Calculated properties

baddeleyite (ZrO2), La_Zr-Ta_Zr complex by PBE0 (remark: the host may rearrange around La_Zr–Ta_Zr(+2); the host may rearrange around La_Zr(+1)) -> E_bind (La_Zr[+] + Ta_Zr[+] → (La_Zr–Ta_Zr)[2+], energy released on pairing) 0.08 eV
monoclinic HfO2 in P21/c, #14, Ba_Hf-Lu_Hf complex by DFT (r2SCAN) (remark: the host may rearrange around Ba_Hf–Lu_Hf(-1); the host may rearrange around Ba_Hf(0)) -> E_bind (Ba_Hf[0] + Lu_Hf[−] → (Ba_Hf–Lu_Hf)[−], energy released on pairing) 0.31 eV
CaF2 in Fm-3m, #225, La_Ca-v_Ca complex by hybrid DFT (HSE06) (remark: the host may rearrange around v_Ca(0)) -> E_bind (neutral pair from neutral constituents, energy released on pairing) 7.77 eV
diamond (C), Ge_C-N_C complex by hybrid DFT (HSE06) -> E_bind (p-type limit, EF = Ev, energy released on pairing) 1.17 eV, E_bind (EF = Ev + Eg/2, energy released on pairing) 1.17 eV, E_bind (n-type limit, EF = Ec, energy released on pairing) 1.27 eV, E_bind (neutral pair from neutral constituents, energy released on pairing) 1.01 eV
beta-Ga2O3, Be_Ga-N_O complex by hybrid DFT (HSE06) (remark: Be_Ga–N_O(+1) is lower with its parts further apart) -> E_bind (Be_Ga[−] + N_O[2+] → (Be_Ga–N_O)[+], energy released on pairing) 1.24 eV
α-quartz SiO2 in P3221, #154, Mg_Si-K_i complex by hybrid DFT (HSE06) (remark: the host may rearrange around Mg_Si–K_i(+1); Mg_Si–K_i(+1) may not be converged; the host may rearrange around Mg_Si(+1); a lower state of Mg_Si(+1) may be missing) -> E_bind (p-type limit, EF = Ev, energy released on pairing) 0.75 eV
zinc-blende InP in F-43m, #216, Cd_In-Cd_In complex by DFT (r2SCAN) -> E_bind (Cd_In[−] + Cd_In[−] → (Cd_In–Cd_In)[2−], energy released on pairing) -0.29 eV
α-Al2O3, Cl_O-Y_Al complex by hybrid DFT (HSE06) (remark: the host may rearrange around Cl_O–Y_Al(-1); the host may rearrange around Cl_O(-1)) -> E_bind (n-type limit, EF = Ec, energy released on pairing) 0.23 eV
zincite (ZnO), Mg_Zn-H_i complex by PBE0 -> E_bind (Mg_Zn[0] + H_i[+] → (Mg_Zn–H_i)[+], energy released on pairing) 0.00 eV
MgO in Fm-3m, Li on Mg's site next to N on O's site by DFT (r2SCAN) -> E_bind (Li_Mg[−] + N_O[+] → (Li_Mg–N_O)[0], energy released on pairing) 0.75 eV, E_bind (Li_Mg[−] + N_O[0] → (Li_Mg–N_O)[−], energy released on pairing) 0.14 eV, E_bind (Li_Mg[−] + N_O[−] → (Li_Mg–N_O)[2−], energy released on pairing) -0.79 eV
cubic BAs in F-43m, #216, As_B-C_As complex by hybrid DFT (HSE06) (remark: As_B–C_As(0) can rearrange into a lower defect; As_B–C_As can rearrange into a lower defect) -> E_bind (As_B[+] + C_As[−] → (As_B–C_As)[0], energy released on pairing) 1.58 eV
2H-WS2 in P63/mmc, Mo on W's site next to N on S's site by hybrid DFT (HSE06) -> E_bind (p-type limit, EF = Ev, energy released on pairing) -0.08 eV, E_bind (EF = Ev + Eg/2, energy released on pairing) -0.09 eV, E_bind (n-type limit, EF = Ec, energy released on pairing) -0.09 eV, E_bind (neutral pair from neutral constituents, energy released on pairing) -0.08 eV
Si2N2O in Cmc21, B on Si's site next to a vacancy of N by hybrid DFT (HSE06) (remark: B_Si–v_N can rearrange into a lower defect; v_N(0) can rearrange into a lower defect; v_N can rearrange into a lower defect) -> E_bind (EF = Ev + Eg/2, energy released on pairing) 2.80 eV, E_bind (neutral pair from neutral constituents, energy released on pairing) 5.02 eV
alpha-quartz GeO2 in P3121, #152, Al_Ge-Y_Ge complex by PBE0 (remark: Al_Ge–Y_Ge can rearrange into a lower defect; Y_Ge can rearrange into a lower defect) -> E_bind (Al_Ge[0] + Y_Ge[0] → (Al_Ge–Y_Ge)[0], energy released on pairing) 1.81 eV, E_bind (Al_Ge[−] + Y_Ge[0] → (Al_Ge–Y_Ge)[−], energy released on pairing) 0.45 eV, E_bind (Al_Ge[−] + Y_Ge[−] → (Al_Ge–Y_Ge)[2−], energy released on pairing) -0.84 eV
diamond cubic Si in Fd-3m, #227, Ga_Si-H_i complex by hybrid DFT (HSE06) -> E_bind (p-type limit, EF = Ev, energy released on pairing) 1.00 eV, E_bind (EF = Ev + Eg/2, energy released on pairing) 1.00 eV, E_bind (n-type limit, EF = Ec, energy released on pairing) 0.30 eV, E_bind (neutral pair from neutral constituents, energy released on pairing) 1.95 eV
3C-SiC, B_Si-v_Si complex by hybrid DFT (HSE06) (remark: B_Si–v_Si can rearrange into a lower defect; v_Si can rearrange into a lower defect) -> E_bind (n-type limit, EF = Ec, energy released on pairing) -0.26 eV
zinc-blende ZnSe in F-43m, vacancy of Zn next to interstitial H by DFT (r2SCAN) -> E_bind (v_Zn[2−] + H_i[+] → (v_Zn–H_i)[−], energy released on pairing) 1.79 eV
bixbyite In2O3, Sn_In-Zn_In complex by PBE0 -> E_bind (Sn_In[+] + Zn_In[0] → (Sn_In–Zn_In)[+], energy released on pairing) 0.18 eV, E_bind (Sn_In[+] + Zn_In[−] → (Sn_In–Zn_In)[0], energy released on pairing) 0.48 eV
InGaZnO4 in P2/m, #10, Al_Zn-F_i complex, ordered alloy structure by PBE0 (remark: the host may rearrange around Al_Zn–F_i(+1); F_i can rearrange into a lower defect) -> E_bind (Al_Zn[+] + F_i[0] → (Al_Zn–F_i)[+], energy released on pairing) 0.34 eV
ZnTe in F-43m, #216, v_Zn-H_i complex by DFT (r2SCAN) -> E_bind (v_Zn[2−] + H_i[+] → (v_Zn–H_i)[−], energy released on pairing) 1.39 eV
ordered Hf0.5Zr0.5O2 in Pc, #7, Si_Hf-v_Hf complex, ordered alloy structure by hybrid DFT (HSE06) (remark: Si_Hf–v_Hf(-4) may not be converged; v_Hf can rearrange into a lower defect) -> E_bind (EF = Ev + Eg/2, energy released on pairing) 1.31 eV
2H-WSe2 in P63/mmc, #194, N_Se-P_Se complex by hybrid DFT (HSE06) -> E_bind (p-type limit, EF = Ev, energy released on pairing) 0.22 eV, E_bind (neutral pair from neutral constituents, energy released on pairing) 0.22 eV
hexagonal BN, C_N-v_B complex by DFT (r2SCAN) (remark: C_N–v_B can rearrange into a lower defect; v_B can rearrange into a lower defect) -> E_bind (C_N[0] + v_B[−] → (C_N–v_B)[−], energy released on pairing) 1.21 eV, E_bind (C_N[−] + v_B[−] → (C_N–v_B)[2−], energy released on pairing) 0.15 eV
wurtzite GaN, Ge_Ga-P_N complex by hybrid DFT (HSE06) -> E_bind (Ge_Ga[+] + P_N[0] → (Ge_Ga–P_N)[+], energy released on pairing) 0.14 eV
rhombohedral LaAlO3, Mg_Al-v_La complex by DFT (r2SCAN) -> E_bind (Mg_Al[−] + v_La[2−] → (Mg_Al–v_La)[3−], energy released on pairing) -0.19 eV, E_bind (Mg_Al[−] + v_La[3−] → (Mg_Al–v_La)[4−], energy released on pairing) -0.33 eV